We ran MS0 on hafnium substituting for gadolinium (site 2 of 2) in hexagonal InGdO3 (sublattice concentration 1/6) (remark: doubtful) and found that its total spin magnetic moment of the cell is 34.65 μ_B and its maximum local spin moment is 6.822 μ_B.
We ran r²SCAN on nitrogen substituting for oxygen (site 2 of 3) in orthorhombic BaO6Cl2 (Fdd2) (sublattice concentration 1/24) and found that its total spin magnetic moment of the cell is 1 μ_B and its maximum local spin moment is 0.366 μ_B.